At the r2SCAN with spin–orbit coupling level, the Ni-Pd-Au compound Ni2Pd5Au2 (space group P-1) shows a μ_orb of Ni (spins ∥ [−0.15 1 −0.29]) of 0.072 Bohr magnetons, a μ_orb of Au (spins ∥ [−0.15 1 −0.29]) of 0.012 Bohr magnetons, a μ_orb of Ni (spins ∥ [1 0.26 0.48]) of 0.073 Bohr magnetons and a μ_orb of Au (spins ∥ [1 0.26 0.48]) of 0.012 Bohr magnetons.
According to r2SCAN with spin–orbit coupling, the Co-Pt compound CoPt3 (space group R-3m) has a m_orb(Co) for M ∥ a of 0.043 Bohr magnetons.
At the r2SCAN with spin–orbit coupling level, lanthanum manganese germanide (LaMn2Ge2) (space group I4/mmm) shows an orbital moment of Mn for c-axis magnetisation of 0.008 Bohr magnetons and a m_orb(Mn) for M ∥ a of 0.010 Bohr magnetons.
At the r2SCAN with spin–orbit coupling level, AgMnS2 (space group P-1) shows a μ_orb of Ag (spins ∥ [0.42 1 −0.38]) of 0.002 Bohr magnetons, a μ_orb of Mn (spins ∥ [0.42 1 −0.38]) of 0.000 Bohr magnetons, a μ_orb of Ag (spins ∥ [−0.02 1 0.65]) of 0.003 Bohr magnetons and a μ_orb of Mn (spins ∥ [−0.02 1 0.65]) of 0.004 Bohr magnetons.
At the r2SCAN with spin–orbit coupling level, the Ti-V-Al compound Ti2V3Al2 (space group C2/m) shows a μ_orb of Ti (spins ∥ [1 0 0.89]) of -0.004 Bohr magnetons.
According to r2SCAN with spin–orbit coupling, Sc2MnZnC (space group P4/mmm) has an orbital moment of Mn for c-axis magnetisation of 0.012 Bohr magnetons and a m_orb(Mn) for M ∥ a of 0.004 Bohr magnetons.
According to r2SCAN with spin–orbit coupling, Fe12SiB5 (space group Immm) has an orbital moment of Si for c-axis magnetisation of -0.001 Bohr magnetons and a Si orbital moment for magnetization along the b axis of -0.002 Bohr magnetons.
According to r2SCAN with spin–orbit coupling, the Nb-V-Fe compound NbV4Fe5 (space group P4/mmm) has an orbital moment of Nb for c-axis magnetisation of -0.009 Bohr magnetons.
According to r2SCAN with spin–orbit coupling, Zr4MnNi (space group I422) has an orbital moment of Zr for c-axis magnetisation of -0.008 Bohr magnetons, an orbital moment of Mn for c-axis magnetisation of -0.006 Bohr magnetons, a μ_orb of Zr (spins ∥ [110]) of -0.013 Bohr magnetons and a μ_orb of Mn (spins ∥ [110]) of -0.001 Bohr magnetons.
At the r2SCAN with spin–orbit coupling level, MnPd4Zn5 (space group P4/mmm) shows an orbital moment of Mn for c-axis magnetisation of 0.015 Bohr magnetons and a m_orb(Mn) for M ∥ a of 0.006 Bohr magnetons.
At the r2SCAN with spin–orbit coupling level, the Zr-Co-Ir-In compound ZrCoIrIn (space group F-43m) shows an orbital moment of Co for c-axis magnetisation of 0.044 Bohr magnetons, an orbital moment of Ir for c-axis magnetisation of 0.036 Bohr magnetons, a m_orb(Co) for M ∥ a of 0.046 Bohr magnetons and a m_orb(Ir) for M ∥ a of 0.017 Bohr magnetons.
At the r2SCAN with spin–orbit coupling level, the Mn-Rh-Pt compound Mn3Rh2Pt (space group P-3m1) shows an orbital moment of Pt for c-axis magnetisation of 0.086 Bohr magnetons and a m_orb(Pt) for M ∥ a of 0.080 Bohr magnetons.